Relaxed structures from a DFT study of Te on As's site at the Ga core of the perfect 60° dislocation in GaAs (F-43m)

They can include metastable forms and reference structures, such as a clean host or a free molecule. Learned potentials proposed many of the starting structures, and made any amorphous part.

The defect in the dipole's cell (As287Ga288Te, net moment 1 μB), relaxed in r2SCAN:
576
Lattice="18.9511 -19.7375 -0.8986 22.6495 19.7375 0.508 0 0 16.0337" pbc="T T T"
As 24.801 -0.423 -0.236
As 22.997 -3.71 0.003
Ga 18.329 -2.88 -0.006
Ga 25.289 -2.853 0.002
Ga 23.174 -6.172 0.138
As 16.096 -3.755 0.084
Te 30.358 -3.408 0.149
As 20.652 -16.858 0.211
Ga 23.03 -16.029 0.207
As 23.188 -13.563 0.236
As 25.595 -10.289 0.229
Ga 20.926 -9.453 0.221
As 20.87 -6.992 0.16
As 27.921 -6.953 0.204
Ga 16.265 -6.195 0.222
Ga 16.141 -16.022 0.269
As 16.282 -13.572 0.328
Ga 25.55 -12.779 0.252
Ga 18.585 -12.736 0.266
As 18.623 -10.283 0.267
Ga 27.94 -9.474 0.271
Ga 30.292 -6.202 0.288
Ga 14.068 -9.48 0.387
As 14.01 -7.058 0.391
Ga 11.644 -3.018 0.418
As 11.14 -0.644 0.388
As 11.784 -10.288 0.514
Ga 33.2 -2.663 0.532
Ga 9.474 -6.369 0.623
As 7.162 -7.048 0.729
As 9.471 -3.987 0.746
As 40.446 -0.432 0.665
As 33.575 -0.244 0.734
Ga 35.98 0.477 0.687
As 36.481 2.893 0.839
Ga 5.174 -2.856 0.879
Ga 1.213 0.444 1.05
Ga 32.132 3.973 1.012
Ga 34.443 7.044 0.963
As 5.713 -0.441 1.075
Ga 8.137 0.328 1.068
As 8.824 2.74 1.138
As 32.129 6.361 1.065
As 29.896 3.115 1.16
Ga 29.813 10.282 1.168
Ga 11.356 3.443 1.266
As 11.315 5.995 1.251
Ga 13.651 6.912 1.33
Ga 27.56 7.081 1.25
As 13.659 9.435 1.279
As 27.521 9.499 1.264
Ga 25.334 13.591 1.345
Ga 25.439 3.751 1.414
As 18.403 6.151 1.409
As 25.31 6.195 1.357
Ga 20.709 6.983 1.406
As 20.67 9.444 1.38
Ga 16.005 10.26 1.353
Ga 22.973 10.284 1.355
As 23.03 12.74 1.385
As 16.078 12.751 1.359
Ga 18.439 13.559 1.402
As 25.509 16.042 1.424
As 14.443 -0.546 1.542
As 16.25 2.833 1.462
As 23.205 2.865 1.504
Ga 18.551 3.686 1.491
As 18.646 16.022 1.466
Ga 21.018 16.87 1.472
As 21.353 -0.439 1.745
Ga 16.67 0.385 1.665
Ga 23.604 0.427 1.733
As 28.259 -0.319 1.781
As 19.51 -3.717 2.02
Ga 21.782 -2.879 1.98
Ga 30.286 0.896 2.038
As 26.558 -3.665 2.055
Ga 14.929 -2.93 2.07
Ga 19.546 -16.02 2.224
Ga 22.041 -12.736 2.242
As 22.09 -10.27 2.228
Ga 24.419 -9.459 2.226
As 17.418 -7.014 2.227
As 24.38 -6.982 2.158
Ga 19.694 -6.171 2.157
Ga 26.705 -6.147 2.197
As 17.211 -16.876 2.261
As 19.712 -13.562 2.263
Ga 15.182 -12.727 2.348
As 29.116 -10.329 2.297
Ga 17.482 -9.459 2.276
As 31.49 -6.917 2.345
Ga 28.84 -2.705 2.264
As 15.198 -10.294 2.376
Ga 12.869 -6.265 2.413
As 12.748 -3.853 2.4
Ga 10.639 -9.52 2.541
Ga 33.875 -6.138 2.457
As 10.613 -7.123 2.599
As 34.087 -3.653 2.569
Ga 36.515 -2.855 2.594
As 37.004 -0.422 2.687
Ga 39.38 0.428 2.682
Ga 6.075 -6.206 2.757
Ga 8.462 -3.095 2.793
Ga 32.579 0.735 2.788
As 6.16 -3.776 2.858
Ga 35.465 3.792 2.867
As 35.54 6.214 2.946
As 2.281 -0.413 3.049
As 33.171 3.092 2.985
As 9.049 -0.729 3.095
Ga 4.657 0.436 3.078
As 5.209 2.863 3.108
Ga 7.655 3.615 3.138
Ga 30.993 7.119 3.094
As 30.964 9.519 3.15
Ga 28.761 3.911 3.18
As 7.759 6.106 3.163
As 28.714 6.318 3.237
Ga 10.139 6.878 3.236
As 12.667 2.702 3.308
Ga 12.492 10.287 3.273
Ga 26.393 10.309 3.284
As 26.426 12.744 3.333
Ga 13.144 0.232 3.425
As 26.592 2.929 3.425
Ga 14.986 3.632 3.425
As 14.878 6.117 3.358
As 21.88 6.162 3.415
Ga 17.205 6.962 3.401
Ga 24.157 7.012 3.365
As 17.182 9.44 3.367
As 24.111 9.46 3.352
Ga 19.51 10.262 3.385
As 19.578 12.728 3.405
Ga 21.907 13.568 3.4
Ga 24.443 16.892 3.444
As 19.761 2.859 3.52
Ga 22.034 3.707 3.494
As 22.11 16.025 3.467
As 17.892 -0.446 3.717
Ga 20.149 0.413 3.71
Ga 27.027 0.518 3.738
As 24.811 -0.427 3.776
As 22.996 -3.71 4.015
Ga 18.328 -2.879 4.003
Ga 25.292 -2.865 4.024
Ga 23.173 -6.173 4.148
As 16.095 -3.755 4.092
As 20.653 -16.858 4.22
Ga 23.031 -16.027 4.217
As 23.191 -13.56 4.245
As 25.603 -10.28 4.239
Ga 20.925 -9.453 4.231
As 20.869 -6.993 4.169
As 27.95 -6.929 4.218
Ga 16.265 -6.195 4.231
As 30.339 -3.437 4.207
Ga 16.132 -16.029 4.278
As 16.279 -13.577 4.337
Ga 25.553 -12.771 4.261
Ga 18.582 -12.739 4.275
As 18.622 -10.284 4.275
Ga 27.948 -9.45 4.281
Ga 30.284 -5.995 4.298
Ga 14.068 -9.479 4.396
As 14.01 -7.058 4.399
Ga 11.644 -3.019 4.425
As 11.139 -0.644 4.396
As 11.784 -10.288 4.522
Ga 32.894 -2.711 4.528
Ga 9.474 -6.37 4.631
As 7.162 -7.049 4.737
As 40.446 -0.432 4.678
As 33.528 -0.301 4.744
Ga 35.939 0.455 4.698
As 9.471 -3.988 4.754
As 36.471 2.876 4.848
Ga 5.175 -2.856 4.888
Ga 32.134 3.973 5.023
Ga 34.443 7.045 4.973
As 5.714 -0.441 5.084
Ga 8.137 0.328 5.077
Ga 1.213 0.445 5.06
As 8.824 2.74 5.147
As 32.129 6.362 5.074
As 29.898 3.115 5.166
Ga 29.813 10.282 5.176
Ga 11.356 3.443 5.275
As 11.315 5.995 5.261
Ga 13.651 6.911 5.342
Ga 27.559 7.081 5.258
As 13.662 9.432 5.296
As 27.521 9.5 5.272
Ga 25.439 3.753 5.423
As 18.403 6.152 5.419
As 25.31 6.196 5.365
Ga 20.708 6.983 5.415
As 20.669 9.445 5.389
Ga 16.005 10.265 5.364
Ga 22.973 10.284 5.364
As 23.03 12.74 5.394
As 16.07 12.754 5.374
Ga 18.433 13.556 5.412
Ga 25.334 13.591 5.354
As 25.509 16.042 5.434
As 16.249 2.833 5.471
As 23.205 2.865 5.512
Ga 18.55 3.686 5.5
As 18.654 16.018 5.49
Ga 21.022 16.869 5.487
As 14.442 -0.546 5.55
Ga 16.669 0.385 5.674
Ga 23.606 0.425 5.737
As 21.353 -0.438 5.753
As 28.269 -0.35 5.779
As 19.509 -3.717 6.029
Ga 21.779 -2.879 5.989
As 26.594 -3.654 6.059
Ga 14.928 -2.93 6.078
Ga 28.939 -2.761 6.135
Ga 30.275 0.896 6.055
Ga 19.543 -16.021 6.232
Ga 22.041 -12.735 6.25
As 22.091 -10.269 6.236
Ga 24.42 -9.455 6.233
As 17.417 -7.015 6.235
As 24.383 -6.979 6.167
Ga 19.693 -6.171 6.165
Ga 26.706 -6.134 6.194
As 17.207 -16.878 6.269
As 19.712 -13.563 6.272
As 29.118 -10.321 6.304
Ga 17.482 -9.46 6.285
As 31.476 -6.888 6.323
Ga 15.181 -12.728 6.356
As 15.198 -10.294 6.385
Ga 12.869 -6.265 6.421
As 12.747 -3.853 6.408
Ga 10.638 -9.52 6.55
Ga 33.854 -6.119 6.468
As 34.028 -3.637 6.527
As 10.613 -7.123 6.608
Ga 36.466 -2.856 6.587
As 36.988 -0.427 6.692
Ga 39.368 0.426 6.688
Ga 6.075 -6.207 6.766
Ga 8.463 -3.095 6.801
Ga 32.57 0.73 6.789
As 6.162 -3.776 6.866
Ga 35.463 3.79 6.873
As 33.171 3.087 6.993
As 35.539 6.212 6.954
As 9.051 -0.729 7.103
As 2.283 -0.413 7.058
Ga 4.658 0.437 7.087
As 5.21 2.864 7.117
Ga 7.656 3.617 7.147
Ga 30.993 7.119 7.102
Ga 28.761 3.91 7.185
As 7.761 6.109 7.171
As 28.715 6.317 7.245
Ga 10.139 6.885 7.244
As 30.964 9.519 7.158
As 12.667 2.702 7.317
Ga 12.486 10.316 7.273
Ga 26.393 10.309 7.293
As 26.427 12.743 7.341
Ga 13.144 0.232 7.433
As 26.594 2.921 7.428
Ga 14.986 3.632 7.434
As 14.878 6.118 7.368
As 21.88 6.162 7.423
Ga 17.205 6.964 7.41
Ga 24.157 7.014 7.372
As 17.181 9.442 7.377
As 24.111 9.461 7.36
Ga 19.51 10.263 7.395
As 19.575 12.728 7.415
Ga 21.905 13.566 7.409
As 19.76 2.859 7.528
Ga 22.033 3.707 7.5
As 22.112 16.023 7.48
Ga 24.444 16.892 7.455
As 17.891 -0.446 7.724
Ga 20.147 0.413 7.715
Ga 27.034 0.505 7.727
As 24.812 -0.427 7.78
As 23.003 -3.708 8.018
Ga 18.325 -2.88 8.009
Ga 25.304 -2.864 8.014
As 16.093 -3.756 8.1
As 20.652 -16.858 8.228
Ga 23.031 -16.026 8.224
As 25.605 -10.277 8.246
Ga 20.925 -9.453 8.238
As 20.869 -6.993 8.177
As 27.954 -6.921 8.219
Ga 16.264 -6.195 8.239
Ga 23.172 -6.171 8.153
As 30.337 -3.433 8.191
Ga 16.128 -16.031 8.286
As 16.277 -13.578 8.345
As 23.191 -13.559 8.253
Ga 25.554 -12.769 8.269
Ga 18.581 -12.74 8.283
As 18.622 -10.285 8.283
Ga 27.949 -9.441 8.287
Ga 30.294 -5.986 8.293
Ga 14.067 -9.48 8.404
As 14.009 -7.059 8.408
Ga 11.644 -3.019 8.434
As 11.139 -0.644 8.405
As 11.784 -10.288 8.53
Ga 32.882 -2.729 8.52
Ga 9.475 -6.369 8.64
As 7.162 -7.049 8.745
As 40.441 -0.433 8.682
As 33.517 -0.311 8.749
Ga 35.927 0.45 8.705
As 9.471 -3.988 8.763
Ga 5.178 -2.856 8.896
As 36.467 2.872 8.856
Ga 32.135 3.972 9.028
Ga 34.443 7.044 8.98
As 5.716 -0.441 9.092
Ga 8.139 0.329 9.085
Ga 1.21 0.445 9.066
As 32.129 6.361 9.082
As 8.825 2.741 9.155
As 29.898 3.115 9.173
Ga 29.813 10.282 9.185
Ga 11.357 3.445 9.283
As 11.315 5.998 9.268
Ga 13.649 6.92 9.348
Ga 27.56 7.079 9.266
As 13.657 9.443 9.296
As 27.521 9.498 9.281
Ga 25.438 3.754 9.422
As 18.404 6.152 9.427
As 25.31 6.196 9.371
Ga 20.709 6.983 9.423
As 20.67 9.444 9.398
Ga 16.001 10.272 9.37
Ga 22.974 10.283 9.373
As 23.03 12.739 9.402
As 16.064 12.761 9.377
Ga 18.426 13.559 9.419
Ga 25.334 13.59 9.362
As 25.513 16.041 9.441
As 16.25 2.832 9.479
As 23.205 2.866 9.518
Ga 18.55 3.686 9.508
As 18.631 16.023 9.483
Ga 21.006 16.869 9.489
As 14.442 -0.546 9.559
Ga 16.669 0.384 9.682
Ga 23.603 0.426 9.736
As 21.35 -0.438 9.758
As 28.266 -0.346 9.779
As 19.506 -3.718 10.034
Ga 21.775 -2.879 9.987
As 26.588 -3.654 10.059
Ga 14.929 -2.93 10.087
Ga 28.93 -2.758 10.105
Ga 30.273 0.897 10.067
Ga 19.543 -16.021 10.24
As 22.091 -10.27 10.244
Ga 24.42 -9.456 10.239
As 17.417 -7.015 10.243
As 24.382 -6.979 10.172
Ga 19.693 -6.172 10.172
Ga 26.704 -6.134 10.191
As 17.207 -16.879 10.276
As 19.711 -13.563 10.28
Ga 22.041 -12.735 10.257
As 29.118 -10.321 10.309
Ga 17.481 -9.46 10.292
As 31.475 -6.886 10.327
Ga 15.181 -12.728 10.363
As 15.197 -10.295 10.393
Ga 12.869 -6.265 10.43
As 12.748 -3.853 10.418
Ga 33.853 -6.119 10.476
As 34.02 -3.635 10.532
Ga 10.639 -9.52 10.558
As 10.613 -7.123 10.617
Ga 36.462 -2.856 10.592
As 36.989 -0.428 10.696
Ga 39.369 0.425 10.693
Ga 6.075 -6.207 10.774
Ga 8.463 -3.095 10.81
Ga 32.571 0.73 10.791
As 6.162 -3.776 10.875
Ga 35.463 3.79 10.879
As 33.17 3.086 11
As 35.539 6.212 10.962
As 9.051 -0.729 11.112
As 2.283 -0.413 11.063
Ga 4.658 0.437 11.094
As 5.21 2.864 11.124
Ga 30.994 7.119 11.11
Ga 7.656 3.617 11.154
Ga 28.764 3.909 11.193
As 7.761 6.11 11.178
As 30.964 9.519 11.167
As 12.668 2.702 11.325
As 28.715 6.316 11.254
Ga 10.139 6.886 11.251
Ga 12.485 10.318 11.278
Ga 26.394 10.308 11.301
As 26.427 12.743 11.349
Ga 13.145 0.232 11.441
As 26.589 2.935 11.432
Ga 14.986 3.632 11.44
As 14.879 6.117 11.372
As 21.88 6.162 11.431
Ga 17.205 6.965 11.417
Ga 24.158 7.011 11.381
As 17.181 9.443 11.381
As 24.112 9.459 11.369
Ga 19.51 10.263 11.401
As 19.575 12.729 11.418
Ga 21.905 13.566 11.415
As 19.761 2.859 11.536
Ga 22.034 3.707 11.507
As 22.111 16.023 11.478
Ga 24.444 16.892 11.459
As 17.892 -0.446 11.733
Ga 20.148 0.413 11.723
Ga 27.016 0.525 11.71
As 24.804 -0.424 11.782
As 22.986 -3.711 12.02
Ga 18.329 -2.88 12.018
Ga 25.277 -2.863 11.998
As 16.095 -3.756 12.109
As 20.653 -16.858 12.235
Ga 23.031 -16.026 12.232
Ga 20.925 -9.454 12.246
As 20.868 -6.994 12.185
As 27.95 -6.928 12.219
Ga 16.265 -6.195 12.248
Ga 23.172 -6.174 12.158
As 30.333 -3.433 12.168
Ga 16.131 -16.029 12.294
As 23.191 -13.56 12.261
Ga 25.554 -12.771 12.277
Ga 18.582 -12.739 12.291
As 18.622 -10.285 12.292
As 25.603 -10.28 12.253
Ga 27.949 -9.45 12.293
Ga 30.282 -5.991 12.292
As 16.278 -13.577 12.353
Ga 14.068 -9.48 12.412
As 14.01 -7.058 12.416
Ga 11.645 -3.019 12.443
As 11.14 -0.644 12.413
As 11.784 -10.288 12.539
Ga 32.891 -2.71 12.526
Ga 9.475 -6.37 12.648
As 40.447 -0.432 12.686
Ga 35.943 0.455 12.711
As 7.162 -7.049 12.754
As 9.472 -3.988 12.772
As 33.532 -0.302 12.751
Ga 5.175 -2.856 12.904
As 36.47 2.877 12.863
Ga 32.135 3.973 13.035
Ga 34.443 7.045 12.988
As 5.714 -0.441 13.1
Ga 8.137 0.328 13.093
Ga 1.213 0.445 13.072
As 32.129 6.362 13.09
As 8.825 2.74 13.163
As 29.899 3.115 13.185
Ga 29.814 10.282 13.193
Ga 11.357 3.444 13.291
As 11.315 5.996 13.275
Ga 27.56 7.08 13.275
As 13.661 9.434 13.296
As 27.521 9.499 13.289
Ga 25.439 3.751 13.436
As 18.404 6.151 13.434
As 25.31 6.195 13.381
Ga 13.651 6.913 13.352
Ga 20.709 6.983 13.431
As 20.669 9.444 13.405
Ga 16.004 10.268 13.377
Ga 22.973 10.283 13.381
As 23.03 12.739 13.409
As 16.068 12.758 13.381
Ga 18.432 13.556 13.425
Ga 25.334 13.591 13.37
As 25.509 16.042 13.448
As 16.25 2.833 13.487
As 23.205 2.866 13.527
Ga 18.551 3.686 13.516
As 18.65 16.02 13.476
Ga 21.02 16.869 13.491
As 14.443 -0.546 13.567
Ga 16.67 0.385 13.69
Ga 23.602 0.428 13.745
As 21.351 -0.439 13.768
As 28.243 -0.293 13.77
Ga 28.794 -2.703 13.936
As 19.51 -3.718 14.045
Ga 21.78 -2.878 14.001
As 26.529 -3.669 14.053
Ga 14.93 -2.93 14.096
Ga 30.286 0.894 14.065
Ga 19.546 -16.02 14.247
Ga 24.418 -9.46 14.247
As 24.379 -6.983 14.182
Ga 19.694 -6.171 14.181
Ga 26.704 -6.151 14.19
As 17.211 -16.876 14.284
As 19.712 -13.563 14.288
Ga 22.041 -12.736 14.265
As 22.089 -10.271 14.252
As 29.117 -10.327 14.317
Ga 17.482 -9.46 14.301
As 17.418 -7.014 14.252
As 31.491 -6.911 14.311
Ga 15.181 -12.728 14.372
As 15.198 -10.294 14.401
Ga 12.869 -6.265 14.438
As 12.748 -3.853 14.426
Ga 33.872 -6.132 14.49
As 34.076 -3.644 14.508
Ga 10.639 -9.52 14.567
As 10.613 -7.123 14.625
Ga 36.51 -2.855 14.589
As 37.006 -0.423 14.702
Ga 39.381 0.428 14.7
Ga 6.075 -6.206 14.783
Ga 8.462 -3.095 14.818
Ga 32.586 0.729 14.789
As 6.161 -3.776 14.883
Ga 35.463 3.791 14.887
As 33.169 3.089 15.009
As 35.539 6.213 14.971
As 9.05 -0.729 15.12
As 2.281 -0.413 15.072
Ga 4.657 0.436 15.102
As 5.209 2.863 15.132
Ga 30.994 7.119 15.119
Ga 7.656 3.615 15.162
Ga 28.762 3.911 15.204
As 7.76 6.107 15.187
As 30.964 9.519 15.175
As 12.668 2.702 15.333
As 28.714 6.317 15.263
Ga 10.139 6.879 15.259
Ga 12.493 10.292 15.279
Ga 26.393 10.309 15.309
Ga 13.145 0.231 15.45
As 26.592 2.928 15.447
Ga 14.986 3.632 15.449
As 14.878 6.118 15.382
As 21.88 6.162 15.44
Ga 17.205 6.962 15.425
Ga 24.158 7.011 15.39
As 17.181 9.44 15.389
As 24.112 9.459 15.377
Ga 19.51 10.263 15.41
As 19.577 12.729 15.427
As 26.426 12.744 15.357
Ga 21.906 13.567 15.423
As 19.761 2.859 15.545
Ga 22.034 3.706 15.518
As 22.109 16.025 15.489
Ga 24.443 16.892 15.468
As 17.893 -0.446 15.742
Ga 20.15 0.413 15.734
Ga 27.015 0.513 15.749
